First-principles data

According to HSE06//r2SCAN+rVV10, the reaction OH(surface) + HF(g) → F(surface) + H2O(g) on β-Si3N4(0001) (6.0 OH/nm², 6.0 NH/nm²) after F substitution of 0.7 OH/nm² (surface unit cell of 1.50 nm²) (remark: not checked against measurements; the starting surface has a lower form) has an integral reaction energy at this coverage, averaged from zero coverage of -0.36 eV. At the RPBE//r2SCAN+rVV10 level, the reaction HCl(g) → HCl(surface, split or whole) on initially bare Si0.5Ge0.5(100), with buckled dimers (p(2×2)), after adsorbing 0.8 HCl per nm² (surface unit cell of 1.23 nm²) (remark: r2SCAN+rVV10 missed its lab check on metals; one random arrangement of the alloy) shows an integral reaction energy at this coverage, averaged from zero coverage of -1.76 eV. At the rev-vdW-DF2//r2SCAN+rVV10 level, the reaction N(g) → N(surface) on Al(110) slab, initially bare, with N surface coverage of 6.7 atoms per square nanometre (surface unit cell of 0.90 nm²) (remark: r2SCAN+rVV10 missed its lab check; a rebuilt layer, which a real surface needn't reach) shows an integral reaction energy at this coverage, averaged from zero coverage of -6.94 eV. According to r2SCAN+rVV10, the reaction O(surface) + F2(g) → 2 F(surface) + 1/2 O2(g) on bare HfO2(001) (monoclinic, rearranged, 11.4 O replaced per nm², 2 F added per O removed) (surface unit cell of 1.05 nm²) (remark: not checked against measurements; a rebuilt layer, which a real surface needn't reach) has an integral reaction energy at this coverage, averaged from zero coverage of -5.17 eV. According to rev-vdW-DF2//r2SCAN+rVV10, the reaction HBr(g) → Br(surface) + 1/2 H2(g) on initially unpassivated, dimerized silicon (100) in the buckled p(2×2) structure, after adsorbing 3.4 bromine atoms per nm² (surface unit cell of 1.18 nm²) (remark: r2SCAN+rVV10 missed its lab check on metals) has an integral reaction energy at this coverage, averaged from zero coverage of -1.82 eV. At the rev-vdW-DF2//r2SCAN+rVV10 level, the reaction F(g) → F(surface) on Cu(111) slab, initially bare, with F surface coverage of 6.1 atoms per square nanometre (surface unit cell of 0.66 nm²) (remark: r2SCAN+rVV10 missed its lab check) shows an integral reaction energy at this coverage, averaged from zero coverage of -3.98 eV. At the r2SCAN+rVV10 level, the reaction NH2(surface) + 1/2 Br2(g) → Br(surface) + 1/2 N2(g) + H2(g) on AlN (0001) face bearing NH3 on one in four first-layer Al atoms and NH2 on all the others, once Br has displaced 3.0 NH2/nm² (surface unit cell of 1.00 nm²) (remark: not checked against measurements; a rebuilt layer, which a real surface needn't reach; the polar slab has an unscreened field) shows an integral reaction energy at this coverage, averaged from zero coverage of -0.40 eV. At the rev-vdW-DF2//r2SCAN+rVV10 level, the reaction O(surface) + 2 HF(g) → 2 F(surface) + H2O(g) on structurally rearranged fluorine-bearing amorphous Al2O3 with 5.4 oxygen atoms per square nanometer each replaced by 2 F (surface unit cell of 1.11 nm²) (remark: not checked against measurements; a rebuilt layer, which a real surface needn't reach; one patch of a glass that a learned potential made) shows an integral reaction energy at this coverage, averaged from zero coverage of -1.30 eV and an interval-averaged reaction energy (coverage from 3.6/nm² to the current coverage) of -1.10 eV. At the (RPA+rSE)@PBEsol//r2SCAN+rVV10 level, the reaction OH(surface) + HBr(g) → Br(surface) + H2O(g) on rearranged configuration of the OH-covered amorphous InGaZnO4 surface after exchange of 5.2 OH groups per nm² for Br (surface unit cell of 1.16 nm²) (remark: not checked against measurements; a rebuilt layer, which a real surface needn't reach; one patch of a glass that a learned potential made) shows an integral reaction energy at this coverage, averaged from zero coverage of -0.54 eV. According to RPBE//r2SCAN+rVV10, the reaction N(surface) + H2O(g) + 1/2 H2(g) → O(surface) + NH3(g) on initially bare TiN(100), after replacing 11.2 N per nm² by O (0.71 nm² cell) (remark: not checked against measurements; the slab may be too thin) has an integral reaction energy at this coverage, averaged from zero coverage of -0.13 eV and an interval-averaged reaction energy (coverage from 8.4/nm² to the current coverage) of 0.16 eV. According to rev-vdW-DF2//r2SCAN+rVV10, the reaction OH(surface) + 1/2 F2(g) → F(surface) + 1/2 O2(g) + 1/2 H2(g) on α-quartz SiO2(0001), geminal silanol coverage 9.7 nm⁻², after F replacement of 0.7 nm⁻² OH (surface unit cell of 1.44 nm²) (remark: not checked against measurements) has an integral reaction energy at this coverage, averaged from zero coverage of -0.35 eV. According to rev-vdW-DF2//r2SCAN+rVV10, the reaction HF(g) → HF(surface, split or whole) on hydroxylated MgO(111), with 13.1 bridging OH per nm², after adsorbing 4.4 HF per nm² (0.92 nm² cell) (remark: not checked against measurements; a rebuilt layer, which a real surface needn't reach) has an integral reaction energy at this coverage, averaged from zero coverage of -1.48 eV and an interval-averaged reaction energy (coverage from 2.2/nm² to the current coverage) of -1.51 eV.